{"formula": "Li2ScBS4", "sg": "No. 82", "case": "at the lattice parameters of Li2AlBS4", "xc": "DD-RSH-CAM", "computed direct band gap [eV]": 4.338}
{"formula": "Sn3Pb2Si3", "sg": "No. 38", "xc": "r2SCAN+SOC", "remark": "doubtful: the cell and its end members may not have kept one structure", "mixing enthalpy with respect to Amm2 Sn5Si3 and Amm2 Pb5Si3 [meV per atom]": 22.01}
{"formula": "HfNiP", "sg": "P-6m2", "case": "-1.2% biaxial strain in the (0001) plane", "xc": "HSE06 hybrid DFT", "remark": "without LO-TO splitting", "highest-frequency Γ mode without LO–TO splitting [1/cm]": 466}
{"formula": "LiHfIrSi", "sg": "No. 216", "xc": "PBEsol on HSE06 bands+SOC", "isotropic average of the electron mobility at T = 300 K [cm²/Vs]": 136.5, "hole mobility μh at 300 K (averaged over directions) [cm²/Vs]": 56.37}
{"formula": "Li2CdI4", "sg": "No. 111", "xc": "DD-RSH-CAM", "computed direct band gap [eV]": 4.932}
{"formula": "CuFe2IO6", "sg": "R3", "xc": "HSE06 hybrid DFT", "computed electronic band gap [eV]": 2.3}
{"formula": "SrRhSi", "sg": "No. 129", "case": "at the lattice parameters of SrCoSi", "xc": "r2SCAN meta-GGA", "lowest optical-branch frequency at the BZ center (negative for an imaginary mode) [1/cm]": 94.43}
{"formula": "Ti2AgAl8", "sg": "No. 123", "xc": "EAM (force field)", "remark": "without LO-TO splitting", "highest-frequency Γ mode without LO–TO splitting [1/cm]": 292}
{"formula": "Nb3Sn2S5Se5", "sg": "No. 156", "xc": "rVV10", "enthalpy of formation [eV/atom]": -0.7}
{"formula": "La2PtPdP2", "sg": "No. 187", "case": "under biaxial strain of +1% in the (0001) plane", "xc": "GGA-PBEsol", "remark": "without LO-TO splitting", "highest-frequency Γ mode without LO–TO splitting [1/cm]": 275}
{"formula": "LuPb", "sg": "Cmcm", "case": "on the lattice of ScPb", "xc": "GGA-PBEsol", "lowest optical-branch frequency at the BZ center (negative for an imaginary mode) [1/cm]": 39.81}
{"formula": "anti-K2NiF4-type Ca4Bi2O", "xc": "PBEsol+D3(BJ)", "remark": "doubtful", "static dielectric constant κ": 26}